DFT results

* indium yttrium aluminum nitride (InY2Al4N7) in R3m, No. 160: r²SCAN-L calculated direct gap E_g,dir 1.601 eV
* La3Mg4Y in P4/mmm: DFT (PBEsol) heat of formation -0.09 eV per atom
* Sr2NH in Fd-3m, No. 227, at the lattice parameters of Sr2NF: HSE06 hybrid DFT CBM effective mass 0.68 m₀
* NaHg intermetallic in Cmcm, No. 63: r2SCAN meta-GGA heat of formation -0.27 eV per atom; vs experiment: formation enthalpy = -43 kJ/mol (298 K)
* SeO2 in Pmc21, No. 26, under 4 GPa: HSE06+D3 calculated band gap E_g 5.34 eV
* CdSbSe2Cl in C2/m: r²SCAN+D3(BJ)-ATM (remark: doubtful) orientationally averaged effective hole mass (harmonic average) 0.879 m₀
* MnPtCu2 intermetallic in P4/mmm, No. 123: HSE03 calculated band gap E_g 0.00 eV
* KPF6 in R-3, No. 148, [0001], [11-20] shear strain component = +3.6%: evGW0@r²SCAN (remark: doubtful: the cell may not be fully relaxed) calculated band gap E_g 13.17 eV
* potassium aluminum oxide (KAlO2) in P63/mmc, No. 194: QSGW calculated band gap E_g 8.45 eV
* ZrTa2Fe3 intermetallic in P4/mmm, No. 123, (001) in-plane biaxial strain of +1.2%: rev-vdW-DF2+SOC DOS within ~0.2 eV of E_F 0.814 states/eV per atom, highest spin moment of any atom 0.854 μ_B, maximum absolute local orbital moment 0.031 μ_B
* Sr2GeS3 in C2/c, No. 15: r2SCAN meta-GGA average volume per atom 25.8 Å³/atom
* LaBi2O4Cl in P4/mmm, No. 123: AM05 energy at which optical absorption first reaches 10 per micrometre 3.504 eV, R(589 nm) 20.33 %, refractive index at 589 nm 2.640, absorption index k at 589 nm 0.066, refractive index at 193 nm 1.890, absorption index k at 193 nm 1.998